amorphous Zr2Al2O7, reaction Zr-O + H2O → Zr-OH + H-O of one molecule with one Zr-O bond, at one 2.06 Å bond picked as typical, with the attacked Zr bonded to 8 O, and the leaving O to 3 Zr at angles of 111° and 121° to the bond by transition-state theory on r2SCAN+rVV10 (remark: not checked against measurements; a learned potential made the glass; other bonds change too; may be several orders of magnitude too high; the search is unsure in glasses with a metal; the highest of 2 saddles; includes the molecule's move from another atom, where it may react more easily; rough, as the saddle's unstable mode wasn't resolved; the attacked bond doesn't fully break; a higher saddle may lie on the way; no tunnelling or back reaction) => decadic logarithm of the rate coefficient in s⁻¹ for a molecule in the site neighbouring the bond at 25 °C -7.4
a Ga dangling bond (backed by three N) near the interface of Al2O3 on Al0.25Ga0.75N(0001), 0.9 Å into the Al0.25Ga0.75N from interface 1, the Ga face, (0001), of Al0.25Ga0.75N against Al2O3, total charge 0, reaction: Ga• + H2 → Ga-H + H by r2SCAN + transition-state theory with a kT/h prefactor (remark: one path at one site in one model; not checked against measurements) => log10(kf/s⁻¹) with zero-point energy correction at 125 °C 6.9, log10(kf/s⁻¹) with zero-point energy correction at 400 °C 9.6
the aqueous cleavage of the Si-N bond of SiF3-N(SiH3)2 (a cluster model of silicon nitride) by water (helped by F⁻), 3 further explicit waters, etchant at 1 mol/L, associative path by B3LYP-D4/C-PCM (remark: this method missed its lab check; ωB97M-V's Si-N barriers are far below those from measured etch rates) => Gibbs free energy increase at 25 °C between the two points that define the ωB97M-V barrier 55.0 kJ/mol
conversion of HF and SiH(OSiH₃)₃ to SiF(OSiH₃)₃ and H₂ in an aqueous medium, non-ionized species at 1 mol·L⁻¹ in pure water, solvent not modeled explicitly by DLPNO-CCSD(T)/CBS//B3LYP-D4 plus ωB97M-V/SMD solvation (remark: checked against only a few measurements; the continuum hydrates HF too weakly) => free-energy change ΔG from reactants to products at 25 °C -118.0 kJ/mol
ligand redistribution MoO₂F₂(g) + Si₂H₆(g) → MoH(O)₂F(g) + SiH₃SiH₂F(g) by transition-state theory with Eckart tunneling on PBE0-D3(BJ)//ωB97X-D3(BJ) (remark: not checked against measurements) => log₁₀ of the second-order rate constant (cm³ molecule⁻¹ s⁻¹) in the infinite-pressure limit at 100 °C -23.8, log₁₀ of the second-order rate constant (cm³ molecule⁻¹ s⁻¹) in the infinite-pressure limit at 200 °C -21.8, log₁₀ of the second-order rate constant (cm³ molecule⁻¹ s⁻¹) in the infinite-pressure limit at 300 °C -20.4, log₁₀ of the second-order rate constant (cm³ molecule⁻¹ s⁻¹) in the infinite-pressure limit at 400 °C -19.5
amorphous SiO₂ with 4.1 OH/nm², reaction O-H* + Si2Cl6 → O-SiCl3* + SiHCl3, 1.45 nm² periodic slab, gas held at 10 Pa by transition-state theory on HSE06-D3(BJ)//r2SCAN+rVV10 (remark: r2SCAN+rVV10 missed its lab check on sticking probabilities; a lower path may exist; one patch of a glass that a learned potential made; the slab has a lower form; with estimated vibrations) => common logarithm of the forward reaction rate coefficient (per second, from the adsorbed state) at 250 °C -5.0
zircon-type HfSiO₄, N substitutional on O, charge +3, spin 1, about C1 symmetry, nucleus: O with 1 Si at 1.63 Å and 2 Hf at 2.10 to 2.34 Å, 2.69 Å from the atom with the most spin by DFT-HSE06 (remark: this charge is never the stable one; a lower, rearranged state exists) => Np↑ − Np↓ in the atom's PAW sphere 0.019 electrons
Ge-I, substitutional N atom paired with an O interstitial defect, minimum-energy configuration at every charge state by DFT-r2SCAN => relaxation volume at charge +1, Fermi level at the top of the valence band -11.4 Å3, defect relaxation volume in charge state +1 at EF = E_CBM -3.9 Å3, min. slope of formation energy vs. (001) biaxial tensile strain across orientational variants of the defect, q = +1, EF = VBM 53 meV/%, (dE_f/dε_∥)_max over orientations, (001) biaxial strain, tension positive, q = +1, EF = E_VBM 73 meV/%, dE_f/dε for uniaxial stress ∥ [110] (ε > 0 in tension, q = +1, EF = E_VBM, min. over orientations) -5 meV/%, strain coefficient of the formation energy (tension positive) for uniaxial loading along [110] with free lateral relaxation, most positive over orientations, charge +1, Fermi level at EV 70 meV/%
clean (110) surface of InP following HCl adsorption to a coverage of 4.1 molecules/nm², 1.47 nm² supercell by r2SCAN+rVV10 => pre-modification mean Bader charge of surface In that becomes bonded to 1 added Cl 0.87 e, mean Bader charge of surface In bonded to 1 added Cl, after modification 1.18 e, mean interatomic distance, prior to modification, along the In–P back bonds that stay intact, for surface In binding 1 added Cl 2.512 Å, ⟨d(In–P)⟩ of the intact back bonds after modification for surface In bonded to 1 of the added Cl atoms 2.542 Å
wurtzite GaN, Zn substitutional on Ga, net spin moment: 1 μB for charge 0, 0 μB for charge -1 by DD-r2SCAN (remark: such values missed their lab check) => vertical PL energy, conduction band electron captured by the defect at q = 0 2.48 eV, vertical excitation energy from the VBM to the defect level, initial charge state 0 1.21 eV
cubic diamond (C), substitutional Ge atom paired with a substitutional O atom, minimum-energy configuration at every charge state by DFT-HSE06 => CTL (0/-1) referenced to the valence band edge, cell volume changed hydrostatically by -1.5% 3.850 eV, CTL (0/-1) referenced to the valence band edge, cell volume changed hydrostatically by +1.5% 3.707 eV, ε(0/-1) − E_VBM at -2% (001) biaxial strain, lowest-energy orientation 4.140 eV, ε(0/-1) − E_VBM at +2% (001) biaxial strain, lowest-energy orientation 3.485 eV, defect level E(0/-1) − Ev in the most stable orientation, uniaxially stressed along [110] to -1% strain 3.714 eV, defect level E(0/-1) − Ev in the most stable orientation, uniaxially stressed along [110] to +1% strain 3.629 eV
hcp Ru in P63/mmc, B migration by the interstitial mechanism, path: the lowest for long-range travel along one line by DFT-r2SCAN (remark: the same calculation in PBEsol missed its lab check) => migration volume (positive if pressure raises the barrier) 2.0 Å3, dE_m/dε for in-plane biaxial strain, (001) plane (ε > 0 in tension) -299 meV/%, strain derivative of the migration barrier for uniaxial stress along [100] (tensile strain positive) -110 meV/%
aqueous-phase reaction of F⁻ with SiH(SiH₃)(OH)-SiH₃ (Si cluster model) that breaks the Si-Si bond, extra explicit waters: 3, etchant: 1 M, mechanism: associative by ωB97M-V/SMD//B3LYP-D4 (remark: this method missed its lab check; rough, as its top isn't a saddle) => free energy of activation ΔG_act (25 °C, max. rise from reactants or any prior minimum) 54.7 kJ/mol, log10 of the Eyring rate constant per bond (s⁻¹) at 25 °C and 1 M etchant 3.2, base-10 logarithm of the second-order rate constant per bond in L/(mol·s) from the Eyring equation at 25 °C and infinite dilution 3.2
α-Al₂O₃ in R3̄c, C substitutional on Al paired with an O self-interstitial, in the q = -3 charge state by DFT-r2SCAN => 2-atom average of the O net atomic charge (Bader) at 3.2 Å from the defect center -1.65 e, Q_O (Bader, single atom at r = 3.5 Å from the defect centre) -1.67 e
bare W(110), ordered monolayer of the carboxylic acid C12H24O3 (R-COOH → RCOO* + ½ H2, R = 11-hydroxyundecyl), 4.04 molecules per nm², 2 per cell by r2SCAN+rVV10 on rev-vdW-DF2 geometries (remark: not checked against measurements) => monolayer formation energy per molecule from the uncoated substrate and the vapor (negative values favorable) -3.21 eV, work function of the bare surface 5.01 eV
L21 SnZrNi₂, geometry optimized at the r²SCAN level by DFT-r2SCAN => Fermi velocity averaged over the Fermi surface 4.46 ×10⁵ m/s
a 4-atom Cu cluster on Si(100)-(2×1), with one NH2 and one H on each dimer, and every NH2 on the same side of the row by r2SCAN+rVV10 (remark: this method missed its lab check; reactions weren't searched for, so a lower one may exist) => energy of a surface-bond-breaking form relative to the ground-state intact form -0.89 eV
a-In–Ga–Zn–O with cation ratio In:Ga:Zn = 3:1:2, Ga atom (neighbours O at 1.80, 1.87 and 1.88 Å; H at 1.67 Å; nearest metal Zn at 3.04 Å; 1.67 Å from the defect) at an O vacancy holding one H (charge 0; as H on metal; the missing O was bonded to 3 In and 1 Ga; nearest metals In at 2.0 Å, Ga at 2.1 Å, In at 2.2 Å, In at 2.3 Å and Zn at 3.2 Å) by LAK on r2SCAN geometries (remark: not checked against measurements; a learned potential made the glass; it may ionize in a larger cell; the isotropic part lacks core polarization; this form is never the stable one in HSE06) => isotropic ⁶⁹Ga hyperfine interaction A_iso 193 MHz, gallium-69 principal hyperfine value of least magnitude 177 MHz, gallium-69 principal hyperfine parameter A of intermediate magnitude 178 MHz, ⁶⁹Ga hyperfine principal value (largest in magnitude) 225 MHz
a-In–Ga–Zn–O with cation ratio In:Ga:Zn = 5:1:6, In atom (bonded to 4 O; to 5 O without the defect; 2.40 Å from the defect) at an O vacancy (charge 0; the missing O was bonded to 1 In, 1 Ga and 1 Zn; nearest metals Ga at 1.5 Å, Zn at 1.7 Å, In at 2.4 Å, Zn at 3.2 Å and In at 3.7 Å) by DFT-r2SCAN (remark: not checked against measurements; a learned potential made the glass; with the core hole its sign may differ) => In 1s binding energy shift in the initial-state approximation, relative to the In mean in the pristine film -0.11 eV, initial-state In 1s core-level binding energy shift relative to the same atom in the defect-free structure 0.16 eV
NbAs in I4₁md, freestanding (001) thin film (t = 1.18 nm), asymmetric slab of 8 atomic layers, ordered H adlayer (8.3 atoms/nm²) on the Nb-terminated top surface by RPBE on rescaled r2SCAN geometries (remark: functionals differ widely on its moments) => maximum magnetic moment per atomic site 0.00 μB
zinc-blende GaAs, Sn substitutional on Ga, charge +1, atom: Ga with 4 As at 2.44 to 2.47 Å, 4.1 Å from the defect by HSE06 ΔSCF on r2SCAN geometries (remark: such values missed their lab check, which had only other elements; one k-point can split like atoms by about 0.3 eV) => Ga 2p core-electron binding energy shift (ΔCEBE) relative to the pristine lattice 0.27 eV
NiAl in Pm-3m, free-standing 3.04 nm thick (110) film, 15 atomic layers, with 8.6 N atoms/nm² adsorbed in an ordered layer on the top face by RPBE on rescaled r2SCAN geometries => DOS(EF) normalised by the number of atoms in the conductor 0.443 states/(eV atom)
gas-phase dissociative ionization e⁻ + ScHEt2 → ScHEt + C2H5⁺ + 2 e⁻ by r2SCAN-D4//ωB97X-D3(BJ) (remark: not checked against measurements) => thermodynamic threshold energy at 0 K 10.98 eV
B–F bond cleavage in adsorbed BF on Mo(111), leaving B* and F* by optB88-vdW//rev-vdW-DF2 (remark: not checked against measurements) => reaction energy for separately adsorbed reactants and products -0.16 eV